Computed values

AM05 run on Cd3PbTe4 in Amm2 finished: wavenumber of the lowest-lying optical phonon at the Brillouin zone centre (negative if imaginary) = 10.92 cm-1
HSE06 run on rhombohedral LaScY₂O₆ in R3, No. 146 finished: computed electronic band gap = 5.8 eV